DFT-PBEsol run on Sr2Rh4BiSb3 [C222], neutral Sb vacancy (5-fold site), 30-atom cell finished: DOS within ~0.4 eV of E_F = 0.600 states/eV per atom
MVS run on Mn-Fe-Co compound MnFeCo₂ [I4̄m2], substitutional Ni on the Co site (Ni(Co)) (site 2 of 2), doped with 25% nickel finished: DOS within ~0.4 eV of E_F = 0.869 states/eV per atom, spin polarisation near the Fermi level = -67.23 %, cell spin magnetic moment = 18.23 Bohr magnetons, largest local spin magnetic moment μ_spin = 3.374 Bohr magnetons
DFT-r2SCAN run on Ti-Mo-Al compound TiMoAl₄, (001) surface slab, t_film ≈ 12 Å, surface ∥ parent {001}_tet finished: DOS within ~0.2 eV of E_F = 0.461 states/eV per atom, spin polarisation near the Fermi level = 11.13 %, largest local spin magnetic moment μ_spin = 0.436 Bohr magnetons
DFT-r2SCAN run on gold aluminum sulfide AuAlS₂ [R3̄m] finished: calculated VBM–CBM gap = 2.00 eV